Computed values

PBE0-D3(BJ)//ωB97X-D3(BJ) gives the protonolysis reaction SiCl(CH3)3(g) + CH3OH(g) → SiCl(CH3)2(OCH3)(g) + CH4(g) an enthalpy change of the reaction at 298 K of -104.3 kJ/mol.
r2SCAN+rVV10 with HSE06 band edges predicts that Mo replacing B (MoB) in h-BN (remark: less sure for a partly filled d or f shell; an unsure finite-size correction; the host's gap may be too narrow) has a (2+/+) charge transition level above the VBM of 0.60 eV and a (2+/+) charge transition level below the CBM of 4.92 eV.
HSE06 (relaxed in HSE06) gives interstitial O in amorphous InGaZnO4 (cooling rate of 270 × 10¹² K/s) (at a site where it rests at charge 0 as a peroxide ion, with O bonded to Ga at 2.05 Å, and O bonded to Zn at 1.98 Å, In at 2.28 Å, In at 2.29 Å) (remark: a learned potential made the glass; not checked against measurements, and a related check on crystals missed; one site in one model; includes a lasting rearrangement of the glass; a lower form of another sort isn't counted) a (0/-) charge transition level below the CBM of 0.93 eV, a (-/2-) charge transition level below the CBM of 1.53 eV, a (0/-) charge transition level above the VBM of 1.61 eV and a (-/2-) charge transition level above the VBM of 1.01 eV.
PBE0-D3(BJ)//ωB97X-D3(BJ) predicts that the gas-phase dissociative ionization e⁻ + V(NEtMe)3 → V(NEtMe)2⁺ + NEtMe + 2 e⁻ (remark: not checked against measurements) has a thermochemical onset at 0 K of 8.64 eV.
HSE06 on r2SCAN geometries predicts that a Ga atom (bonded to 4 O; 3.23 Å from the defect) at interstitial H (charge -1; as H on metal; nearest metals Ga at 1.6 Å, Ga at 2.2 Å, Ga at 3.2 Å, Ga at 3.3 Å and In at 3.4 Å) in amorphous In-Ga-Zn oxide (In:Ga:Zn = 1:4:1) (remark: such values missed their lab check; a learned potential made the glass; usually not the lowest form at this charge; includes a lasting rearrangement of the glass) has a ⁷¹Ga quadrupolar coupling constant C_Q of 19.7 MHz.
r2SCAN predicts that a Ga atom (bonded to 5 O; 3.74 Å from the defect) at an O vacancy holding one H (charge -1; as H on metal; the missing O was bonded to 3 In and 1 Ga; nearest metals Ga at 1.7 Å, In at 1.8 Å, In at 2.5 Å, Ga at 3.6 Å and Ga at 3.7 Å) in In-Ga-O in the amorphous phase (In:Ga at. ratio 1:1) (remark: not checked against measurements; a learned potential made the glass; metals trap two of the electrons, and in HSE06 such forms are almost never as stable as charge +1; without the cell's charged background, about 0.2 eV higher per unit of positive charge; with the core hole its sign may differ) has a Ga 1s binding energy shift in the initial-state approximation, relative to the Ga mean in the pristine film of -0.13 eV and a defect-induced initial-state shift in the Ga 1s binding energy of the same atom of 0.14 eV.
PBEsol predicts that wurtzite GaN alloyed with Mg and Si at 16.7% and 16.7% of the cation sites, respectively ((0001) film, 0% epitaxial strain, one Ga32Mg8Si8N48 SQS supercell, single-domain state) (remark: not checked against measurements) has a stress-form piezoelectric constant (e33) of 0.90 C/m², a stress-form piezoelectric constant (e31) of -0.45 C/m², a stress-form piezoelectric constant (e15) of -0.30 C/m² and an e31,f of -0.70 C/m².
scalar-relativistic LDA predicts that an isolated system of one neutral neon atom and one neutral tungsten atom (lowest electronic state found, relative to the separated-atom limit) (remark: not checked against measurements; lacks spin-orbit coupling, which matters here) has an E_int at R = 2.4 Å of 0.261 eV, an E_int at R = 2.6 Å of 0.099 eV, an E_int at R = 2.8 Å of 0.020 eV and an E_int at R = 3 Å of -0.016 eV.